| crystal | space group | system | theory | remark | result |
|---|---|---|---|---|---|
| (001)-oriented polar orthorhombic Hf0.5Zr0.5O2 (space group Pca2_1) between short-circuited (110)-oriented tungsten electrodes | - | 8 cation layers thick, ordered cation sublattice, bcc W matched to the film's in-plane cell, single-domain model with abrupt interfaces, polarization taken relative to cubic fluorite, Ta-substituted first electrode plane at the top interface | r²SCAN+rVV10 | not checked against measurements | up-minus-down polarization difference in n-type SBH, averaged over both electrodes -0.25 eV; energy difference between polarization states (up minus down) 0.62 J m⁻²; top-electrode voltage needed to cancel the built-in energy bias between the two polarities, to first order -0.54 V |
| reaction Sc(MeCp)3(g) + SiH3CH3(g) → ScSi(s) + 3 cyclo[C(CH2)CHCHCHCH](g) + 5/2 H2(g) + CH4(g) | - | - | r²SCAN+rVV10//rev-vdW-DF2 | this method missed its lab check, putting depositions too far uphill | electronic energy change of the reaction, ΔE 5.85 eV; ΔrG at 200 °C, pi = 1 bar for every gas 2.49 eV; ΔrG at 300 °C, pi = 1 bar for every gas 1.89 eV; ΔrG at 400 °C, pi = 1 bar for every gas 1.29 eV |
| bare (110)-oriented tungsten surface | - | surface W atom (bonded to 10 W, and to Cl and Si of the adsorbate; 0.1 Å above the adsorbate-free surface's top heavy atom) beside intact adsorbed SiH2Cl2, adsorption density 0.88 nm⁻² | RPBE ΔSCF on r²SCAN+rVV10 geometries | its lab check passed, but had no case like this; at best metastable, as a reacted form is lower | W 4f7/2 core-level binding energy relative to EF (calibrated against one experimental peak) 31.30 eV; tungsten 4f7/2 core-electron binding energy shift (ΔCEBE) from the same level in the substrate -0.09 eV |
| SiH(NMe2)3 adsorbed on α-cristobalite SiO2(101) with 4.9 F per nm² | - | adsorbed as the whole molecule, 0.61 per square nanometre | RPBE-D3//r²SCAN+rVV10 | not checked against measurements | adsorption energy (negative if bound) -0.55 eV |
| fluorinated monoclinic HfO2(-111) surface at a F coverage of 18.3 nm⁻² | - | ligand transfer F* + TiCl4 → Cl* + TiFCl3, which hands Cl to a top Hf atom (originally bonded to 5 F and 3 O; already with 2 Cl in place of as many F; already 2.8 Å from its original site), surface unit cell of 1.31 nm² | ωB97M-V//r²SCAN+rVV10 | not checked against measurements; the starting surface has a lower form; the surface is metastable, as it has a lower form | ΔE_rxn (separated reactants → separated products) 0.14 eV; energy of the adsorbed products relative to the separated reactants, before desorption 0.30 eV; ΔEr between separated reactants and separated products, surface in its lowest-lying structure found -0.08 eV |
| zinc-blende GaP | F-43m | Pd on Ga's site, net spin 2 μB at charge -1 and 1 μB at charge -2 | DD-r²SCAN | the spin is unsure; such values missed their lab check | reorganization energy in charge state -1, from the optimized geometry of charge state -2 0.18 eV; dimensionless Huang–Rhys coupling constant S for the defect relaxing in charge state -1 from its charge -2 geometry 10; effective phonon energy ħΩ in charge state -1, along the -1/-2 configuration coordinate 16 meV; reorganization energy in charge state -2, from the optimized geometry of charge state -1 0.17 eV; dimensionless Huang–Rhys coupling constant S for the defect relaxing in charge state -2 from its charge -1 geometry 9.7; effective phonon energy ħΩ in charge state -2, along the -1/-2 configuration coordinate 16 meV |
| Pt | Fm-3m | step along [010] on the (100) surface, unreconstructed, one layer high, from the vicinal (501) surface with terraces 9.8 Å wide | PBEsol | the same calculation in r2SCAN+rVV10 missed its lab check | E_step per period along the step 243 meV; formation energy per unit length of step edge 62.1 meV/Å |
| cyclo[CH2CH2CH2CH2CH2CH2CH2CH] adsorbed on the mixed Al/Cu termination of η2-CuAl(001), axes labelled b < c < a | - | - | rev-vdW-DF2 | - | net charge of the adsorbed species by Bader analysis -0.75 e; adsorption-induced work function change at a coverage of one adsorbate per 1.23 nm² -0.15 eV; highest harmonic vibrational frequency of the adsorbate 2986 1/cm |